Computed values

- diamond cubic Si in Fd-3m, Au on Si's site next to interstitial H, charge +1, spin 1/2, about C1 symmetry, nucleus: Si with 4 Si at 2.35 to 2.36 Å, 3.78 Å from the atom with the most spin: r²SCAN on HSE06 geometries (remark: the isotropic part lacks core polarization) ²⁹Si isotropic hf coupling (Axx + Ayy + Azz)/3 -17.8 MHz, ²⁹Si anisotropic HFCC A_aniso (A∥ = A_iso + 2A_aniso) -4.28 MHz
- beta-trisilicon tetranitride, As_N center, charge -3, spin 1/2, on the N site with 3 Si at a mean 1.74 Å, about C1 symmetry, nucleus: Si with 3 N at 1.80 to 1.98 Å and 1 As at 2.28 Å, 2.28 Å from the atom with the most spin: PBEsol on HSE06 geometries (remark: this charge is never the stable one; the isotropic part lacks core polarization) ²⁹Si isotropic hf coupling (Axx + Ayy + Azz)/3 -161 MHz, ²⁹Si anisotropic HFCC A_aniso (A∥ = A_iso + 2A_aniso) -11.3 MHz
- 4H-carborundum, nearest-neighbor O_C–V_Si pair, 4H polytype, charge -1, spin 1/2, on the hexagonal site of C and the quasi-cubic site of Si, about C1 symmetry, nucleus: Si with 4 C at 1.83 to 1.90 Å, 1.83 Å from the atom with the most spin: HSE (remark: the isotropic part lacks core polarization) ²⁹Si isotropic hf coupling (Axx + Ayy + Azz)/3 31.4 MHz, ²⁹Si anisotropic HFCC A_aniso (A∥ = A_iso + 2A_aniso) 0.94 MHz